CsK2At3 (P-3m1) / HSE06 / unit-cell parameter a 5.325 Å / lattice constant c 13.12 Å / theoretical density 4.335 g/cc / mean nearest-neighbour distance 3.734 Å / closest atom–atom distance 3.692 Å
(11-20)-oriented rhombohedral BeZn3S2Se2 surface (R3m, no. 160), 9.5 Å thick film / PBEsol / CBM depth below vacuum 3.51 eV